compound	symmetry	case	method	remark	result
bixbyite In<sub>2</sub>O<sub>3</sub>	-	V<sub>In</sub>–V<sub>O</sub> complex, charge 0, spin 1/2, on the In site with 6 O at a mean 2.19 Å, about C1 symmetry, nucleus: O with 3 In at 2.17 to 2.28 Å, with the most spin	r2SCAN on HSE06 geometries	this charge is never the stable one; in a test radical the isotropic part was over 25% off the all-electron value	isotropic part of the ¹⁷O hyperfine tensor -97.2 MHz; axial component of the ¹⁷O hyperfine tensor, (A∥ − A<sub>iso</sub>)/2 -119 MHz
amorphous In-Ga-Zn oxide (In:Ga:Zn = 4:1:1)	-	O atom (bonded to 4 In; 3.34 Å from the defect) at interstitial H (charge -1; as H on metal; nearest metals In at 1.7 Å, In at 2.1 Å, In at 3.1 Å, Ga at 3.2 Å and Ga at 3.4 Å)	LAK on r2SCAN geometries	such values missed their lab check; a learned potential made the glass; usually not the lowest form at this charge	C_Q(¹⁷O) 1.43 MHz
amorphous InGaZnO<sub>4</sub>	-	Ga atom (neighbours O at 1.83, 1.84 and 1.86 Å; H at 1.59 Å; nearest metal Zn at 2.91 Å; 1.59 Å from the defect) at an O vacancy holding one H (charge -1; as H on metal; the missing O was bonded to 1 In, 1 Ga and 1 Zn; nearest metals Ga at 1.8 Å, Zn at 2.1 Å, In at 2.6 Å, Zn at 2.7 Å and Zn at 3.3 Å)	r2SCAN ΔSCF	not checked against measurements; a learned potential made the glass; it may ionize in a larger cell; metals trap two of the electrons, and in HSE06 such forms are almost never as stable as charge +1; includes a lasting rearrangement of the glass; without the cell's charged background, about 0.2 eV higher per unit of positive charge	Ga 2p XPS binding energy shift vs. the mean over Ga atoms in the defect-free film -0.03 eV
B3 AlP	-	N<sub>P</sub> defect, with the pure elements as reservoirs	r2SCAN with HSE06 band edges	not checked against measurements	formation energy for E<sub>F</sub> in the middle of the band gap 0.02 eV; lowest-formation-energy charge state at midgap 0.00 e
Rh-substituting Mn at the [001] symmetric tilt Σ5 (310) grain boundary in CsCl-type RhAl	-	one solute atom per 0.84 nm²	DFT (PBEsol)	not checked against measurements	Rice-Wang change in work of separation per solute atom, solute at its most stable site on either fracture surface (negative if embrittling) -1.10 eV
[MnO<sub>4</sub>]2- (solvent: water)	-	tetrahedral, doublet	ωB97M-V/SMD//B3LYP-D4 with no outer waters	-	HOMO level -8.507 eV; LUMO level (possibly a diffuse orbital) -0.791 eV; continuum solvation free energy ΔG<sub>solv</sub> -965.7 kJ/mol; dipole moment (origin at the center of mass) 0.00 D
(In, Nb)-codoped t-HfO<sub>2</sub> (P42/nmc) with dopants on 12.5% and 12.5% of cation sites, respectively	-	stress-free, one quasi-random Hf24In4Nb4O64 cell	DFT (r2SCAN)	not checked against measurements; the tetragonal cell is distorted, and is tetragonal only on average	calculated VBM–CBM gap (counting any defect levels) 3.71 eV
Hf1 O4 Zr1	No. 7	F<sub>O</sub>–F<sub>O</sub> complex, an ordered alloy, in its lowest form at each charge	DFT (r2SCAN)	the pair may not be bound; its two charges lie on unlike sites or axes; not checked against measurements	(2+/2-) charge transition level above the VBM 4.25 eV; pressure dependence of the (+2/-2) level above E<sub>V</sub>, d(E<sub>T</sub> − E<sub>V</sub>)/dP 7 meV/GPa; pressure coefficient of E<sub>C</sub> − ε(+2/-2) 6 meV/GPa
isolated system of one neutral cadmium atom and one neutral iodine atom	-	lowest electronic state found, spin-unrestricted	scalar-relativistic r2SCAN	-	⟨S²⟩(R = 0.35 Å) 0.76; ⟨S²⟩(R = 0.4 Å) 0.76; ⟨S²⟩(R = 0.45 Å) 0.75; ⟨S²⟩(R = 0.5 Å) 0.75; ⟨S²⟩(R = 0.6 Å) 3.76; ⟨S²⟩(R = 0.7 Å) 3.76
(10-10) 180° domain wall in wurtzite Al<sub>0.917</sub>Ga<sub>0.083</sub>N	-	the zigzag inversion boundary IDB*, one random arrangement of 216 sites	r2SCAN+rVV10	not checked against measurements	domain-wall energy 263 mJ/m²; mean E<sub>b</sub> for domain wall motion by one step, wall kept flat 557 mJ/m²
Si vacancy in the terminating Si layer of C40 NbSi<sub>2</sub>(10-10)	-	top atoms shifted to the lowest form found in the cut's own cell	DFT (PBEsol)	not checked against measurements	effective formation energy with chemical potentials set by the stoichiometric bulk crystal at 300 °C 0.19 eV
4H-SiC	No. 186	O<sub>C</sub>–F<sub>i</sub> complex, 4H polytype, charge 0, spin 1/2, on the quasi-cubic site of C, about Cs symmetry, nucleus: F with 2 Si at 1.67 to 1.98 Å, part of the defect, 1.98 Å from the atom with the most spin	r2SCAN on HSE06 geometries	-	site spin magnetisation (Voronoi-cell integration) 0.019 electrons
3 ML film of MoS<sub>2</sub> with layer sequence (AbA)(BcB)(CaC)	-	sites lettered from the bottom, anions in capitals, doped by two symmetric gates, carriers at 300 K, atoms held fixed, steps are vacuum above minus below, each extrapolated to the plane midway between the outermost atoms	rev-vdW-DF2	the same calculation in r2SCAN+rVV10 missed its lab check	ΔV at n<sub>e</sub> = 3×10¹³ cm⁻² -36.3 mV
monoclinic HfO<sub>2</sub>	No. 14	Co<sub>Hf</sub> defect, in its lowest form at each charge	hybrid DFT (HSE06)	the supercell may bias an open shell's anisotropy; not checked against measurements	lowest principal value of the force dipole tensor at defect charge q = -2, Fermi level at the top of the valence band (positive when it dilates the crystal) -1.4 eV; intermediate principal value of the force dipole tensor (elastic dipole, positive for dilation of the crystal) in the -2 charge state, E<sub>F</sub> at the valence band top -0.9 eV; highest elastic dipole principal value for the defect with charge -2, Fermi level at the top of the valence band (expansion positive) 8.0 eV
beta-Si<sub>3</sub>N<sub>4</sub>	-	Sb<sub>Si</sub> defect, charge -1, Sb relaxed off the site, like an interstitial beside a vacancy, no free-carrier scattering, 1e20 defects/cm³, averaged over directions	HSE06 (partly with r2SCAN force constants) + T-matrix and Boltzmann transport	the same calculation in r2SCAN missed its lab check on dopants that give free carriers; this method makes the pure crystal's conductivity far too high	κ<sub>lat</sub> at 300 K with the defects modeled as pure mass disorder 84.4 W m-1 K-1
amorphous indium gallium zinc oxide with an atomic ratio of In:Ga:Zn = 1:3:6	-	O atom (bonded to 1 In, 1 Ga and 1 Zn; 3.44 Å from the defect) at interstitial H (charge -1; as H on metal; nearest metals Ga at 1.6 Å, In at 2.4 Å, Zn at 2.9 Å, Ga at 2.9 Å and Ga at 3.0 Å)	LAK on r2SCAN geometries	such values missed their lab check; a learned potential made the glass; usually not the lowest form at this charge	C_Q(¹⁷O) 5.44 MHz
reaction 6 Mo(s) + Si2H6(g) → 2 Mo3Si(s) + 3 H2(g)	-	-	optB88-vdW//rev-vdW-DF2	not checked against measurements	ZPE-uncorrected reaction energy (electronic energies only) -2.51 eV; reaction Gibbs energy at 200 °C with all gaseous species at partial pressures of 1 bar -3.47 eV; reaction Gibbs energy at 300 °C with all gaseous species at partial pressures of 1 bar -3.64 eV; reaction Gibbs energy at 400 °C with all gaseous species at partial pressures of 1 bar -3.82 eV
threefold-coordinated C atom (Si_3≡C•) near the interface of SiO<sub>2</sub> on polar 4H-SiC faces	-	0.8 Å into the 4H-SiC from interface 2, the C face, (000-1), of 4H-SiC against SiO2, total charge 0, reaction: C• + H2 → C-H + H	RPBE	one path at one site in one model; the H2 is bound to the site; the released atom ends up bonded, not free; the start is hardly a minimum; no saddle lies above both ends; the same calculation in HSE06 missed its lab check	barrier for the forward reaction 0.00 eV
dissociation of adsorbed CHNC(CH3)NC into adsorbed CNC(CH3)NC and H on Ni(111)	-	-	optB88-vdW//rev-vdW-DF2	the same calculation in rev-vdW-DF2 missed its lab check	energy barrier for the surface reaction from the adsorbed initial state 0.22 eV
O_i in a TaN(001)/a-HfO<sub>2</sub>/TaN(001) stack with 4.8 extra O atoms/nm²	-	3.2 Å inside the electrode from interface 1, 8.0×10¹³ per cm²	LAK	one site in one model; includes a wider rearrangement of the stack; only its sign was checked against measurements	Δφ<sub>bn</sub> (positive if EWF rises) 0.03 eV
ML SnSe<sub>2</sub> atop polar ML CuInP<sub>2</sub>Se<sub>6</sub>	-	√3×√3 on 1×1 cells, rotated by 30°, the polar layer strained to fit, as the polar layer's dipole switches from away from SnSe2 to toward it	rev-vdW-DF2 with spin-orbit coupling	not checked against measurements	variation of the valence band offset (VBO), taken as the edge of SnSe<sub>2</sub> minus that of the polar layer -0.265 eV; shift of the SnSe<sub>2</sub> conduction band minimum relative to that of the polar layer -0.212 eV; average ESP shift at SnSe<sub>2</sub> sites relative to polar-layer sites 0.240 V
isolated system of one neutral chromium atom and one neutral hafnium atom	-	lowest electronic state found, relative to the separate atoms	scalar-relativistic ωB97M-V	not checked against measurements; lacks spin-orbit coupling, which matters here	interaction potential at an internuclear distance of 1.6 Å 4.659 eV; interaction potential at an internuclear distance of 1.8 Å 1.084 eV; interaction potential at an internuclear distance of 2 Å 0.086 eV
cuprite Cu<sub>2</sub>O	-	N<sub>O</sub>–V<sub>O</sub> complex, charge -1, atom: Cu with 1 O at 1.95 Å and 3 Cu at 2.44 Å, 1.4 Å from the defect	HSE06 ΔSCF on r2SCAN geometries	such values missed their lab check, which had only other elements	Cu 2p core-level shift relative to the perfect crystal -0.60 eV
amorphous In-Zn oxide (In:Zn = 1:5)	-	Zn atom (bonded to 4 O; 2.39 Å from the defect) at interstitial H (charge -1; as a hydroxyl; nearest metals Zn at 2.3 Å, Zn at 2.4 Å, Zn at 2.4 Å, Zn at 2.5 Å and In at 2.8 Å)	LAK on r2SCAN geometries	such values missed their lab check; a learned potential made the glass; it may ionize in a larger cell; metals trap two of the electrons, and in HSE06 such forms are almost never as stable as charge +1	⁶⁷Zn C_Q 22.5 MHz
wurtzite GaN with Gd on 8.33% of the cation sites	-	(0001) film at -3% biaxial strain, one quasi-random Ga44Gd4N48 cell, lowest unconstrained path found for polarization reversal in 48 formula units	r2SCAN+rVV10	4f levels left out	V<sub>TS</sub> per cation 23.28 Å³; axial ratio c/a of the saddle-point configuration 1.740; calculated VBM–CBM gap (at the transition state) 2.34 eV
an isolated pair of neutral Pt and Hg atoms	-	lowest electronic state found, spin-unrestricted	scalar-relativistic r2SCAN	-	⟨S²⟩(R = 1 Å) 0.00; ⟨S²⟩(R = 1.1 Å) 1.23; ⟨S²⟩(R = 1.2 Å) 1.46; ⟨S²⟩(R = 1.3 Å) 0.00; ⟨S²⟩(R = 1.4 Å) 0.00; ⟨S²⟩(R = 1.5 Å) 0.00
BC on the Al-terminated (110) surface of Al<sub>3</sub>Ti	-	-	rev-vdW-DF2	-	net charge of the adsorbed species by Bader analysis -3.24 e; work function change upon adsorption at one adsorbate per 1.4 nm² -0.03 eV; highest unscaled harmonic adsorbate frequency ω<sub>max</sub> 951 1/cm
conversion of surface-bound MoOCl<sub>3</sub> and AlH<sub>3</sub> into surface-bound AlH<sub>3</sub>Cl and MoOCl<sub>2</sub> on Mo(110)	-	-	rev-vdW-DF2	this method missed its lab check; only an estimate, as no saddle converged; further bonds break past the saddle	reaction barrier referenced to the separately adsorbed reactants 0.85 eV
isolated system of one neutral hydrogen atom and one neutral yttrium atom	-	lowest electronic state found, spin-unrestricted	scalar-relativistic MP2	unlike r2SCAN's	number of unpaired electrons (n<sub>α</sub> − n<sub>β</sub>) at r = 0.05 Å 2; number of unpaired electrons (n<sub>α</sub> − n<sub>β</sub>) at r = 0.07 Å 2; number of unpaired electrons (n<sub>α</sub> − n<sub>β</sub>) at r = 0.1 Å 2; number of unpaired electrons (n<sub>α</sub> − n<sub>β</sub>) at r = 0.125 Å 2; number of unpaired electrons (n<sub>α</sub> − n<sub>β</sub>) at r = 0.15 Å 2; number of unpaired electrons (n<sub>α</sub> − n<sub>β</sub>) at r = 0.2 Å 2
(001)-oriented polar orthorhombic ZrO<sub>2</sub> (space group Pca2_1) between short-circuited (111)-oriented iridium electrodes	-	8 cation planes thick, fcc Ir strained to fit the film, abrupt single-domain model, polarization counted from cubic fluorite	r2SCAN+rVV10	this method missed its lab check; the electrode is strained by up to 6.2%; includes any change in the interface's bonding	electron barrier change ΔΦ<sub>n</sub> upon polarization switching (away from the electrode minus toward it) 0.30 eV; Δφ<sub>Bn</sub> on switching P from pointing toward the electrode to pointing away from it, scaled to the thick-film limit 0.32 eV; effective screening length λ<sub>eff</sub> 0.026 Å
In-Zn-O in the amorphous phase (In:Zn at. ratio 1:1)	-	Zn atom (neighbours O at 1.95, 1.99, 2.04 and 2.09 Å; nearest metal Zn at 2.80 Å; 2.08 Å from the defect) at an O vacancy (charge +1; the missing O was bonded to 2 In and 1 Zn; nearest metals In at 2.0 Å, Zn at 2.1 Å, In at 2.2 Å, In at 3.1 Å and In at 3.3 Å)	LAK on r2SCAN geometries	not checked against measurements; a learned potential made the glass; it may ionize in a larger cell; the isotropic part lacks core polarization; this form is never the stable one in HSE06	⁶⁷Zn Fermi contact coupling constant 10.6 MHz; ⁶⁷Zn hyperfine principal value (smallest in magnitude) 8.0 MHz; ⁶⁷Zn HFC tensor principal value of intermediate magnitude 8.6 MHz; ⁶⁷Zn hyperfine coupling A<sub>zz</sub> (largest-magnitude principal value) 15.3 MHz
amorphous indium gallium zinc oxide with an atomic ratio of In:Ga:Zn = 3:2:1	-	O atom (bonded to 2 In, 1 Ga and 1 Zn; 2.73 Å from the defect) at interstitial H (charge -1; as H on metal; nearest metals In at 1.7 Å, Zn at 2.8 Å, In at 3.1 Å, Ga at 3.2 Å and Ga at 3.2 Å)	LAK on r2SCAN geometries	such values missed their lab check; a learned potential made the glass; usually not the lowest form at this charge	C_Q(¹⁷O) -3.16 MHz